amorphous InGaZnO4 cooled from the melt at 270 K/ps, Zn atom (bonded to 5 O; to 4 O without the defect; 3.47 Å from the defect) at an O vacancy holding one H (charge -1; as H on metal; the missing O was bonded to 2 In and 2 Zn; nearest metals Zn at 1.9 Å, In at 2.0 Å, In at 2.5 Å, Zn at 2.8 Å and In at 3.5 Å) by LAK on r2SCAN geometries (remark: such values missed their lab check; a learned potential made the glass; metals trap two of the electrons, and in HSE06 such forms are almost never as stable as charge +1; includes a lasting rearrangement of the glass) -> ⁶⁷Zn quadrupolar coupling constant C_Q 22.7 MHz